Simulation summary

[DFT-PBEsol] SnGeSi4(010) (Imm2, No. 44), 8.0 Å film, hydrogen-capped: electron affinity = 3.67 eV
[DFT-PBE] TiAl3, (100) film, about 10 Å thick, with Co for the outermost Al: avg. NN distance rNN = 2.501 Å, geometric thickness (center to center of the outermost atoms) = 7.581 Å, minimum distance d_min from a substitution site to any atom in the rest of the slab = 2.334 Å